PBEsol on r2SCAN geometries run on GaN in P63mc, no. 186, Cu interstitial at an extrinsic (0001) SF, in the q = +1 charge state (remark: not checked against measurements) finished: ΔE_seg (most stable site in or adjacent to the polar fault vs. the side where the guest is lower in energy, < 0 if bound) = -0.067 eV
PBEsol on r2SCAN geometries run on NiAl in Pm-3m, Zr on Al's site at the antiphase boundary on (112), with a shift of 1/2[11-1] (remark: not checked against measurements) finished: E_seg at the site nearest the fault plane, negative for binding = -0.415 eV
r²SCAN run on ZnO in P63mc, no. 186, substitutional S on the O site at the (10-10) IDB*, in the q = 0 charge state (remark: not checked against measurements) finished: E_seg at the site nearest the fault plane, negative for binding = 0.059 eV, segregation energy at the lowest-energy site near the fault (negative = bound) = -0.007 eV
RPBE on r2SCAN geometries run on Nb in Im-3m, Mn on Nb's site at the coherent twin boundary on (112), after sliding sideways from the ideal structure (remark: not checked against measurements; the reference site may not be converged; this method finds another magnetic state) finished: E_seg at the site nearest the fault plane, negative for binding = -0.046 eV
RPBE on r2SCAN geometries run on Cu in Fm-3m, La on Cu's site at the coherent twin boundary on (111) (remark: not checked against measurements) finished: E_seg at the site nearest the fault plane, negative for binding = -0.048 eV, segregation energy at the lowest-energy site near the fault (negative = bound) = -0.048 eV
r2SCAN (VASP) run on InAs in F-43m, Zr on In's site at the intrinsic stacking fault on (111), charge +1 (remark: not checked against measurements; uncertain by about 0.005 eV from the potential step across the fault) finished: dopant segregation energy at the site closest to the fault plane, taken from the side of the polar fault with the lower dopant energy, negative values meaning segregation is favored = -0.091 eV
r²SCAN run on TiN in Fm-3m, no. 225, nitrogen vacancy at the unstable stacking fault (USF) on (110) for a slip vector of 1/2[1-10] (remark: not checked against measurements) finished: E_seg at the site nearest the fault plane, negative for binding = 0.059 eV, segregation energy at the lowest-energy site near the fault (negative = bound) = 0.006 eV
r²SCAN run on InN in P63mc, no. 186, Zn_In at the (0001) I2 stacking fault, in the q = -1 charge state (remark: not checked against measurements) finished: dopant segregation energy at the site closest to the fault plane, taken from the side of the polar fault with the lower dopant energy, negative values meaning segregation is favored = 0.086 eV, dopant segregation energy at the most favorable site near the fault, taken from the side of the polar fault with the lower dopant energy, negative values meaning segregation is favored = -0.002 eV
r²SCAN run on Ru in P63/mmc, no. 194, Te_Ru at the unstable stacking fault along the 1/3[1-100] slip path on (0001) (remark: not checked against measurements; the reference site may not be converged) finished: E_seg at the site nearest the fault plane, negative for binding = -0.870 eV, change in fault energy per 1% of sites, estimated for a dilute random solid solution = -40.8 mJ/m²
PBEsol on r2SCAN geometries run on RuAl in Pm-3m, Nb on Al's site at the antiphase boundary on (112), with a shift of 1/2[11-1], after sliding sideways from the ideal structure (remark: not checked against measurements; may be too low, as whole planes slid) finished: E_seg at the site nearest the fault plane, negative for binding = 0.239 eV, segregation energy at the lowest-energy site near the fault (negative = bound) = 0.225 eV
PBEsol on r2SCAN geometries run on CdS in P63mc, no. 186, Cl_S at the (0001) I2 stacking fault, in the q = +1 charge state (remark: not checked against measurements) finished: dopant segregation energy at the site closest to the fault plane, taken from the side of the polar fault with the lower dopant energy, negative values meaning segregation is favored = 0.034 eV, dopant segregation energy at the most favorable site near the fault, taken from the side of the polar fault with the lower dopant energy, negative values meaning segregation is favored = 0.005 eV
PBEsol on r2SCAN geometries run on Rh in Fm-3m, no. 225, Ca_Rh at the unstable stacking fault along the 1/6[11-2] slip path on (111) (remark: not checked against measurements) finished: E_seg at the site nearest the fault plane, negative for binding = -0.295 eV